Calculated properties

L12-ordered CrPt3, Bi at the Pt position, 1/24 substitution by HSE06 (remark: doubtful) → total spin moment per cell 30.04 Bohr magnetons
TaMoS3Te (space group Pm, monoclinic), neutral Ta monovacancy (4-fold site), 24-atom cell, μi = μi(pure element) by rVV10 → E_form 3.00 eV